formula & case & functional & result \\
\hline
gaseous Mn(CO) & name: carbonylmanganese & ωB97M-V//ωB97X-D3(BJ) & Mn(4s) character of the hole left by vertical ionisation 100 %; r$_{rms}$ of the orbital vacated on vertical ionisation 1.9 Å \\
gaseous MnCp & name: (cyclopentadienyl)manganese & ωB97M-V//ωB97X-D3(BJ) & Mn(4s) character of the hole left by vertical ionisation 87 %; vacated-MO fraction outside the free atoms' occupied AO shells (vertical ionization) 8 %; r$_{rms}$ of the orbital vacated on vertical ionisation 1.8 Å \\